First-principles data

Within HSE06, a (110)-oriented surface of orthorhombic Ni2Co2GeSi3 in Fmm2, #42 (11.0 Å film) is found to have a density of states within about 0.2 eV of the Fermi level of 0.133 states/eV per atom and a largest spin moment on one atom of 1.581 μB.
Within optB86b-vdW, a (110)-oriented surface of tetragonal ZnCo2Ge in P4/mmm, #123 (8.0 Å film) is found to have a density of states within about 0.2 eV of the Fermi level of 0.843 states/eV per atom.
Within r2SCAN+SOC, a (100)-oriented surface of monoclinic Au6Zr2Sc in C2/m, #12 (4.3 Å film) is found to have a density of states within about 0.2 eV of the Fermi level of 0.713 states/eV per atom.
cubic GaNiRhMn in F-43m, #216 was studied in HSE03, where its density of states within about 0.2 eV of the Fermi level equals 0.198 states/eV per atom, its spin polarisation near the Fermi level equals 55.46 % and its largest spin moment on one atom equals 4.079 μB.